Computed values

| compound | symmetry | functional | remark | average Fermi velocity [10⁵ m/s] |
|---|---|---|---|---|
| Mg-Ga compound MgGa3 | Pm-3m, no. 221 | AM05 | doubtful | 12.21 |
| Nb-Pt-Ni compound Nb2PtNi | P4/mmm, no. 123 | HSEsol+SOC | doubtful | 5.583 |